{"formula": "bare monoclinic-phase HfO2 (-111) substrate", "case": "surface Hf atom (bonded to 5 O, and to 2 F of the adsorbate; 1.3 Å below the adsorbate-free surface's top heavy atom) beside reacted ClF3 (split into ClF (on O) and 2 × F (on Hf)), 0.76 nm⁻² coverage", "xc": "HSE06 ΔSCF on r2SCAN+rVV10 geometries", "remark": "its lab check passed, but had no case like this; other products may be lower; less sure for a transition metal in a compound", "core-level Hf 4f7/2 binding-energy shift (relative to the substrate's own line) [eV]": 0.30}
{"formula": "α-cristobalite SiO2(101) with 4.9 single silanols per nm²", "case": "Hf atom (in C6H20HfN3O3Sn; bonded to 3 O and N, and to 2 O of the surface) of the adsorbed product of the step Hf-O-H* + Sn(NMe2)4 → Hf-O-Sn(NMe2)3* + HNMe2 (earlier: HfCl4 binds at O-H and loses Cl as HCl, then H2O replaces the grafted group's Cl with OH, releasing HCl (three times)), coverage 0.61 per nm²", "xc": "HSE06 ΔSCF on r2SCAN+rVV10 geometries", "remark": "not checked against measurements; the product may have lower forms; less sure for a transition metal in a compound", "core-level Hf 4f7/2 binding-energy shift (relative to Hf bonded to 4 Cl in gaseous HfCl4) [eV]": -1.99}